Li2SnO3 in Cmmm, +1.2% [100] uniaxial strain
functional: HSE06
longest center-to-vertex distance in the O coordination polyhedron: 2.137 Å
mean transverse normal strain: -0.355 %

InNbO4 in Pnc2, +1.2% biaxial strain in the (001) plane
functional: r2SCAN
longest center-to-vertex distance in the O coordination polyhedron: 2.200 Å
perpendicular strain ε⊥ along the (001) normal: -1.242 %

MgCd2Zn4O7 in Cm, (001) in-plane biaxial strain of +1%
functional: HSE06
longest center-to-vertex distance in the O coordination polyhedron: 2.334 Å
perpendicular strain ε⊥ along the (001) normal: -1.061 %

CaO2 in Immm
functional: r2SCAN
longest center-to-vertex distance in the O coordination polyhedron: 1.502 Å

GaO in Immm
functional: PBEsol
longest center-to-vertex distance in the O coordination polyhedron: 2.089 Å

Ba2Nb2O7 in C2/m, external pressure of 4 GPa
functional: r2SCAN
longest center-to-vertex distance in the O coordination polyhedron: 1.970 Å
ΔV/V0: -17.52 %

Ca2VO3 in Immm, +1.6% [010] uniaxial strain
functional: HSE06
longest center-to-vertex distance in the O coordination polyhedron: 2.394 Å
mean transverse normal strain: -0.278 %

PdP2O6 in Pmna, +1.5% [100] uniaxial strain
functional: HSE06
longest center-to-vertex distance in the O coordination polyhedron: 1.591 Å
mean transverse normal strain: -0.797 %

orthorhombic CaGeO3 perovskite, +1% [001] uniaxial strain
functional: r2SCAN
longest center-to-vertex distance in the O coordination polyhedron: 1.913 Å
mean transverse normal strain: -0.270 %

ScO2 in C2/m, -1.5% uniaxial strain along [100]
functional: HSE06
longest center-to-vertex distance in the O coordination polyhedron: 2.133 Å
mean transverse normal strain: 0.537 %

orthorhombic tridymite (SiO2) in C222_1
functional: HSE06
longest center-to-vertex distance in the O coordination polyhedron: 1.610 Å

SrO2 in Cmcm, -2% [100] uniaxial strain
functional: r2SCAN
longest center-to-vertex distance in the O coordination polyhedron: 1.497 Å
mean transverse normal strain: 0.726 %

Ta2O5 in Pmmn, (100) in-plane biaxial strain of -1.6%
functional: r2SCAN
longest center-to-vertex distance in the O coordination polyhedron: 2.172 Å
perpendicular strain ε⊥ along the (100) normal: 1.225 %

Ca2V2O7 in P-1, (001) in-plane biaxial strain of +2%
functional: r2SCAN
longest center-to-vertex distance in the O coordination polyhedron: 1.862 Å
perpendicular strain ε⊥ along the (001) normal: -1.370 %

La2SeO5 in Aem2, external pressure of 8 GPa
functional: r2SCAN
longest center-to-vertex distance in the O coordination polyhedron: 2.345 Å
ΔV/V0: -9.631 %

CuAgAl2C2O2Cl8 in P1, -0.75% [010] uniaxial strain
functional: r²SCAN+D3(BJ)
longest center-to-vertex distance in the O coordination polyhedron: 1.131 Å
mean transverse normal strain: 0.209 %

Sr2CuO3 in Immm, (001) in-plane biaxial strain of +2.4%
functional: r2SCAN
longest center-to-vertex distance in the O coordination polyhedron: 2.012 Å
perpendicular strain ε⊥ along the (001) normal: -1.425 %

Pb3O4 in Pbam, (100) in-plane biaxial strain of +1.5%
functional: r2SCAN
longest center-to-vertex distance in the O coordination polyhedron: 2.552 Å
perpendicular strain ε⊥ along the (100) normal: -0.736 %

ZrGeO4 in Cmmm, -0.75% [100] uniaxial strain
functional: r2SCAN
longest center-to-vertex distance in the O coordination polyhedron: 2.117 Å
mean transverse normal strain: 0.170 %

ScVO4 in P2/c, external pressure of 3 GPa
functional: r2SCAN
longest center-to-vertex distance in the O coordination polyhedron: 1.858 Å
ΔV/V0: -1.883 %

CaAl2O4 in P2_1/m, (001) in-plane biaxial strain of -0.8%
functional: HSE06
longest center-to-vertex distance in the O coordination polyhedron: 1.985 Å
perpendicular strain ε⊥ along the (001) normal: 0.394 %

KRbAg2O4 in Amm2, at 5 GPa
functional: r2SCAN
longest center-to-vertex distance in the O coordination polyhedron: 1.999 Å
ΔV/V0: -17.87 %

Mg3ZnO4 in Cmmm, at 4 GPa
functional: r2SCAN
longest center-to-vertex distance in the O coordination polyhedron: 2.118 Å
ΔV/V0: -2.148 %

CdPtSn2O6 in Cmmm, -1.5% uniaxial strain along [001]
functional: r2SCAN
longest center-to-vertex distance in the O coordination polyhedron: 2.342 Å
mean transverse normal strain: 0.368 %

MgAl2O4 in Cmcm
functional: r2SCAN
longest center-to-vertex distance in the O coordination polyhedron: 2.016 Å

Ba2BiTaO6 in C2/m, +1% uniaxial strain along [001]
functional: r2SCAN
longest center-to-vertex distance in the O coordination polyhedron: 1.999 Å
mean transverse normal strain: -0.328 %

TiGeO4 in Cmmm, -0.75% [001] uniaxial strain
functional: r2SCAN
longest center-to-vertex distance in the O coordination polyhedron: 1.994 Å
mean transverse normal strain: 0.242 %

HfSnO4 in Cmmm, at 5 GPa
functional: r2SCAN
longest center-to-vertex distance in the O coordination polyhedron: 2.066 Å
ΔV/V0: -2.160 %

θ-Al2O3, external pressure of 3 GPa
functional: r2SCAN
longest center-to-vertex distance in the O coordination polyhedron: 1.986 Å
ΔV/V0: -1.402 %

Sn3Pb5O12 in P1, +0.5% biaxial strain in the (001) plane
functional: r2SCAN
longest center-to-vertex distance in the O coordination polyhedron: 2.361 Å
perpendicular strain ε⊥ along the (001) normal: -0.392 %

YSc5WO12 in P1, (001) in-plane biaxial strain of +1%
functional: r2SCAN
longest center-to-vertex distance in the O coordination polyhedron: 2.324 Å
perpendicular strain ε⊥ along the (001) normal: -0.921 %

PbBiO2F in P21/m, +0.75% uniaxial strain along [001]
functional: r2SCAN
longest center-to-vertex distance in the O coordination polyhedron: 2.455 Å